Q: What does DFT (r2SCAN) give for Mg1 O4 Sr1 Zn2 [Pmn2₁, #31]?
A: The static dielectric constant is 8.4.

Task: estimate the G₀W₀@r²SCAN, with spin-orbit coupling where it matters, averaged at 300 K, over all directions result for YWB4 [Pbam] (start: r²SCAN, carriers: electrons).
Answer: average electron effective mass me* from G0W0 0.52 m0

Task: estimate the DFT (r2SCAN) result for Ge1 N2 Zn1 [Pna2₁, #33].
Answer: ΔEf -0.32 eV per atom

Measurements on Bi2O3 (β (tetragonal)) find a Young's modulus of 90 GPa (490 nm film on fused quartz, (021) oriented, nanoindentation).
Q: What does DFT (r2SCAN) give for HP-Bi2O3 [P31c]?
A: The shear modulus is 33 GPa and the modulus of elasticity is 78 GPa.

Task: estimate the DFT (r2SCAN) result for Cd1 Ni2 Ti2 [P4/mbm, #127].
Answer: ΔEf -0.33 eV per atom

Task: estimate the DFT (r2SCAN) result for the (001) surface of MgAlIrS4 [Imma] (remark: may be polar).
Answer: surface energy σ 1.08 J m-2

Q: What does fully quasi-harmonic phonons in HSE06 (with r²SCAN's k-mesh correction) give for MgZnSiO4 [R3]?
A: The full-QHA orientation-averaged linear expansion coefficient αL at 300 K with the HSE06 hybrid functional is 1.4 ppm/K.

Task: estimate the r²SCAN+rVV10 result for the (12-30) surface of TlMo3Te3 [P63/m].
Answer: surface energy σ 0.32 J m-2

Task: estimate the DD-r²SCANH with spin-orbit coupling result for H3 Pt1 Ra1 [C2/c, #15].
Answer: DD-r2SCANH minimum direct gap minus fundamental gap 0.66 eV

Task: estimate the r²SCAN+rVV10 result for La1 S1 Te2 [Cmcm, #63].
Answer: net magnetization 0.00 μB/atom

Q: What does DFT (r2SCAN) give for Ag6 Cd3 S3 Sb4 Se9 [P1, #1]?
A: The ΔEf is -0.35 eV per atom.

Task: estimate the r²SCAN+U result for AlCrO2(OH)2 [Pm].
Answer: net magnetization 0.00 μB/atom

Q: What does DFT (r2SCAN) give for Be3 Ir1 Ni1 [I4mm, #107]?
A: The cell volume per atom is 9.6 A^3/atom.

Task: estimate the r²SCAN+rVV10 result for Bi2 Te3 Tl1 [P3̄m1, #164].
Answer: ΔEf -0.22 eV per atom

Q: What does DFT (r2SCAN) give for Hf3 Pt3 Sb4 [I4̄3d, #220]?
A: The cell volume per atom is 20.7 A^3/atom.

In the lab, CuInSe2 (I-42d) shows a bulk modulus of 53.6 GPa (chalcopyrite).
Task: estimate the DFT (r2SCAN) result for chalcopyrite CuInSe₂.
Answer: B0 61 GPa

Q: What does Boltzmann equation in r²SCAN+U give for Mg1 Ni1 O2 [R3̄m, #166] (temperature: 300, grain: 20) (remark: without scattering by spins)?
A: The directionally averaged κL at 300 K (BTE, r2SCAN+U) is 25.83 W/(m K), the lattice thermal conductivity along the least conductive direction at 300 K (BTE, r2SCAN+U) is 22.72 W/(m K), the lattice thermal conductivity anisotropy κ_max/κ_min at 300 K (r2SCAN+U, BTE) is 1.21 and the orientationally averaged lattice contribution to the thermal conductivity for a crystallite size of 20 nm at 300 K (DFT+U, r2SCAN functional) is 9.7 W/(m K).

Q: What does r²SCAN+rVV10 give for Cl1 F6 Sb1 [C2/m, #12]?
A: The shear modulus is 10 GPa and the modulus of elasticity is 25 GPa.

Task: estimate the isotropic Eliashberg theory in r²SCAN result for Ga4Al5 [R-3m] (spin-orbit: if heavy).
Answer: superconducting transition temperature from isotropic Eliashberg theory 3.5 K

Task: estimate the r²SCAN+rVV10 result for Al1 P1 Si2 [R3m, #160].
Answer: ΔEf -0.28 eV per atom

Q: What does r²SCAN+rVV10 give for the (20-21) surface of BaIn2As2 [P63/mmc]?
A: The surface energy σ is 0.78 J m-2.

Task: estimate the DFT (r2SCAN) result for Cu1 Pd2 Sn4 [R3̄m, #166].
Answer: B0 93 GPa

Q: What does DFT (r2SCAN) give for B3 N1 O9 Si3 [P6̄c2, #188]?
A: The shear modulus is 56 GPa and the modulus of elasticity is 144 GPa.

Q: What does DFT (r2SCAN) give for the (211) surface of Y2Pd2O7 [Fd-3m] (remark: may be polar)?
A: The surface energy σ is 2.10 J m-2.

Task: estimate the DFT (r2SCAN) result for Hf8 Li3 Mg1 N16 Zr4 [C2/m, #12].
Answer: shear modulus 185 GPa and modulus of elasticity 446 GPa

Task: estimate the DFT (PBEsol) result for the (101) surface of ScMoBC [Cmcm].
Answer: WF 4.01 eV

Task: estimate the anisotropic Eliashberg theory in PBEsol result for Be4BC [P4/mmm].
Answer: Tc obtained by solving the anisotropic Eliashberg equations 0.7 K

Task: estimate the r²SCAN+rVV10 result for In2 S4 Sc1 [Imma, #74].
Answer: net magnetization 0.00 μB/atom

Q: What does DFT (r2SCAN) give for SrCoRhO4 [Pnma]?
A: The theoretical bandgap is 1.01 eV.

Q: What does r²SCAN, of the electrons alone, at long wavelengths give for Lu1 O4 Ta1 [I4₁/a, #88]?
A: The optical anisotropy Δn is 0.056 and the refractive index is 2.088.

Task: estimate the DFT (r2SCAN) result for Be3 Pd2 Zr1 [P6/mmm, #191] (spin-orbit: if heavy).
Answer: r2SCAN square-wire resistivity ρ (w = 8 nm, T = 300 K, any SOC correction included) 25.4 μΩ-cm

Q: What does r²SCAN with the gap of HSE06, with independent particles give for Gd1 O2 Se1 Y1 [P3m1, #156]?
A: The film k at 193 nm is 0.90 and the optical constant n of the film at a wavelength of 193 nm is 2.87.